DFT results

When a neutral C vacancy in Hf₂CN (space group R3m) (28-atom cell, from the pure elements) is calculated with r2SCAN+SOC (remark: doubtful: it includes the strain energy of another functional's geometry), the E_form is 2.5 eV.

We ran DFT-LDA on a neutral La vacancy in PtLaSb (space group P6₃mc) (24-atom cell, from the pure elements) (remark: doubtful: it includes the strain energy of another functional's geometry) and found that its E_form is 4.7 eV.

When a neutral Ni-on-Ir antisite in NiRhIrHf (space group Pmmm) (32-atom cell, from the pure elements) is calculated with MACE-MPA-0 (machine-learned potential), the E_form is 0.2 eV.

We ran WC on a neutral Zr-on-Ti antisite (site 2 of 3) in Zr2Ti3NbN6 (space group Pm) (24-atom cell, from the pure elements) (remark: doubtful: it includes the strain energy of another functional's geometry) and found that its E_form is 0.1 eV.

We ran r2SCAN meta-GGA on a neutral Ni-on-Ge antisite in Ni₅Ge₂ (space group Cccm) (28-atom cell, Ni-rich) and found that its E_form is 0.7 eV.

We ran DFT (PBEsol) on a neutral Ag vacancy (site 1 of 4) in Al₃Ag₅ (space group Cm) (32-atom cell, Ag-rich) and found that its E_form is 0.7 eV.

We ran r2SCAN meta-GGA on a neutral Pt vacancy (site 2 of 3) in Pt₄MgCa₂Ge₃ (space group C222) (30-atom cell, from the pure elements) and found that its E_form is 1.3 eV.

We ran PET-OMat-S (machine-learned potential) on a neutral Sn-on-Mg antisite (13-fold site) in Mg6CoSn2 (space group P-62m) (27-atom cell, from the pure elements) (remark: doubtful: a label or description may not fit the structure that was computed) and found that its E_form is 0.2 eV.